With r²SCAN+rVV10, we obtain for La4SiTe3 (I4/mmm, no. 139) a La 5d orbital occupancy per atom of 2.1, a La 4f orbital occupancy per atom of 0.2, a La 4f-band center vs. E_F (occupied states) of -2.06 eV, a Si 3p orbital occupancy per atom of 3.1, a Si 3p-band center vs. E_F (occupied states) of -1.49 eV and a Te 5s orbital occupancy per atom of 1.6.
With r2SCAN meta-GGA, we obtain for SrAl4O7 (Pmn21, no. 31) a principal component of the electric field gradient at the strontium site of 3.92 ×10²¹ V/m², an asymmetry parameter of the electric field gradient at Sr of 0.71, a Sr quadrupolar coupling constant C_Q (absolute value) of 28.9 MHz and a highest NQR transition frequency for Sr of 4.61 MHz.